[r2SCAN] bixbyite In2O3 (space group Ia-3), N on O's site, net spin 0 μB at charge +5 and 1 μB at charge +4 (remark: it has rearranged away from the named sites; an unsure charge correction; one charge would lose its carrier to a band; the same atoms are lower as another defect; the host also self-traps holes; such barriers missed their lab check, and real ones can be far lower): classical barrier for hole capture at charge state +4 (configuration-coordinate diagram) = 0.70 eV
[HSE06] alpha-Al2O3 (space group R-3c), As on O's site, net spin 0 μB at charge +3 and 1 μB at charge +2, in a metastable form at charge +2 (remark: it has rearranged away from the named sites; one charge is never the lowest (negative U); from an extrapolated curve; such barriers missed their lab check, and real ones can be far lower): ΔE_b for electron capture, q = +3 (classical, from potential energy curves along the configuration coordinate) = 0.56 eV
[DD-r2SCAN] wurtzite zinc(II) oxide, ruthenium substitutional on zinc, net spin 5 μB at charge +1 and 4 μB at charge 0 (remark: such barriers missed their lab check, and real ones can be far lower): ΔE_b for electron capture, q = +1 (classical, from potential energy curves along the configuration coordinate) = 0.01 eV, Marcus-theory energy barrier to electron capture, initial charge +1 = 0.01 eV, classical barrier for hole capture at charge state 0 (configuration-coordinate diagram) = 1.07 eV, Marcus barrier for hole capture in charge state 0 = 0.98 eV
[HSE06] diamond-cubic germanium, complex formed by substitutional carbon and substitutional carbon, net spin 1 μB at charge -1 and 0 μB at charge -2 (remark: the spin is unsure; the pair isn't bound at some charges; from an extrapolated curve; such barriers missed their lab check, and real ones can be far lower): classical barrier for hole capture at charge state -2 (configuration-coordinate diagram) = 0.73 eV
[HSE06] rutile stannic oxide (space group P42/mnm, tetragonal), calcium substitutional on tin, net spin 2 μB at charge +2 and 3 μB at charge +1, in a metastable form at charge +2 (remark: may be a broken-symmetry spin state; the spin is unsure; one charge would lose its carrier to a band; the carrier changes its orbital on the way; from an extrapolated curve; such barriers missed their lab check, and real ones can be far lower): classical barrier for hole capture at charge state +1 (configuration-coordinate diagram) = 0.29 eV, Marcus barrier for hole capture in charge state +1 = 0.27 eV
[HSE06] hexagonal lanthanum(III) oxide (space group P-3m1, trigonal), titanium substitutional on lanthanum, net spin 1 μB at charge +2 and 0 μB at charge +1 (remark: the host also self-traps holes; from an extrapolated curve; such barriers missed their lab check, and real ones can be far lower): classical barrier for hole capture at charge state +1 (configuration-coordinate diagram) = 0.05 eV, Marcus barrier for hole capture in charge state +1 = 0.06 eV
[r2SCAN] 4H-carborundum, complex formed by a nitrogen substitutional on carbon and a carbon vacancy defect, on the hexagonal site of C and the quasi-cubic site of C, net spin 1 μB at charge 0 and 0 μB at charge -1 (remark: such barriers missed their lab check, and real ones can be far lower): ΔE_b for electron capture, q = 0 (classical, from potential energy curves along the configuration coordinate) = 0.07 eV, Marcus-theory energy barrier to electron capture, initial charge 0 = 0.08 eV, Marcus barrier for hole capture in charge state -1 = 0.83 eV
[HISS] HfZrO4 (space group Pc), La on Zr's site, net spin 3 μB at charge +2 and 2 μB at charge +1 (remark: the same atoms are lower as another defect; the spin is unsure; the carrier changes its orbital on the way; the host also self-traps holes; from an extrapolated curve; such barriers missed their lab check, and real ones can be far lower): classical barrier for hole capture at charge state +1 (configuration-coordinate diagram) = 0.04 eV